First-principles data

With PET-OMat-S (machine-learned potential), we obtain for Sc5In3N8 (Pmm2, No. 25) (+2.4% strain along the [010] axis, no transverse cell relaxation) an elastic strain energy of 5.833 meV atom⁻¹ and a uniaxial stress σ (positive in tension) of 6.148 GPa.
With DFT (r2SCAN), we obtain for wurtzite InAs (P63mc, No. 186) ((0001) biaxial strain, ε = +1%) an elastic strain energy of 2.047 meV atom⁻¹ and a mean in-plane normal stress in the tension-positive convention of 1.212 GPa.
Calculations on Sr2In2AlPb (P3m1) (+1.2% uniaxial strain along [1-100]) with PET-MAD-S 1.6 (machine-learned potential) (remark: doubtful: it relaxed to a cell whose proportions differ from the given one's by over 8%) yield an elastic strain energy of 0.664 meV atom⁻¹ and a uniaxial stress σ (positive in tension) of 0.514 GPa.
Calculations on In2Ga2SeTe3 (Fmm2, No. 42) (+3.6% shear, axes [010] and [100]) with DFT (PBE) yield an elastic strain energy of 1.648 meV atom⁻¹ and a shear stress component of 0.484 GPa.
With PBEsol+D3(BJ), we obtain for Ruddlesden-Popper Ba2PbO4 (+1.8% shear, axes [001] and [110]) an elastic strain energy of 0.726 meV atom⁻¹ and a shear stress component of 0.737 GPa.
With DFT (PBEsol), we obtain for wurtzite MgSe (P63mc) (+4.5% biaxial strain in the (11-20) plane) an elastic strain energy of 22.16 meV atom⁻¹ and a mean in-plane normal stress in the tension-positive convention of 3.198 GPa.
Calculations on Rb5CuSe3 (P-62m, No. 189) ((11-20) biaxial strain, ε = +3%) with DFT (PBE) yield an elastic strain energy of 3.704 meV atom⁻¹ and a mean in-plane normal stress in the tension-positive convention of 0.463 GPa.
Calculations on ReO3-type WO3 ((110) biaxial strain, ε = -0.8%) with WC yield an elastic strain energy of 2.575 meV atom⁻¹ and a mean in-plane normal stress in the tension-positive convention of -3.740 GPa.
Calculations on a sheet of GeSb2Se4 (+2% biaxial strain in its plane) with rev-vdW-DF2 yield an elastic strain energy of 5.078 meV atom⁻¹ and an average in-plane stress (tensile positive) of 2.095 N/m.
With GFN1-xTB (tight binding), we obtain for W2S3Se (Cm, No. 8) ((100) biaxial strain, ε = +1%) an elastic strain energy of 2.469 meV atom⁻¹ and a mean in-plane normal stress in the tension-positive convention of 2.229 GPa.
Calculations on monoclinic LaTaO4 (-0.75% [100] uniaxial strain) with PET-OMat-S (machine-learned potential) yield an elastic strain energy of 0.299 meV atom⁻¹ and a uniaxial stress σ (positive in tension) of -0.981 GPa.
Calculations on a sheet of NiO (-1.6% uniaxial strain in its plane, at right angles to a shortest lattice vector) with rigid-ion Morse (force field) yield an elastic strain energy of 3.936 meV atom⁻¹ and a uniaxial stress (tension positive) of -1.976 N/m.
With EAM (force field), we obtain for D0a TaNi3 (-3.6% strain along the [010] axis, no transverse cell relaxation) an elastic strain energy of 20.55 meV atom⁻¹ and a uniaxial stress σ (positive in tension) of -16.13 GPa.
With GFN1-xTB (tight binding), we obtain for alpha-Si3N4 (P31c, No. 159) ((0001) biaxial strain, ε = -1.2%) an elastic strain energy of 3.633 meV atom⁻¹ and a mean in-plane normal stress in the tension-positive convention of -4.262 GPa.
Calculations on GaAlN2 (P3m1, No. 156) ((0001) biaxial strain, ε = +1.5%) with DFT (PBEsol) yield an elastic strain energy of 6.500 meV atom⁻¹ and a mean in-plane normal stress in the tension-positive convention of 6.329 GPa.
Calculations on wurtzite GaN (P63mc, No. 186) ((0001) biaxial strain, ε = +0.75%) with GFN1-xTB (tight binding) yield an elastic strain energy of 0.966 meV atom⁻¹ and a mean in-plane normal stress in the tension-positive convention of 1.571 GPa.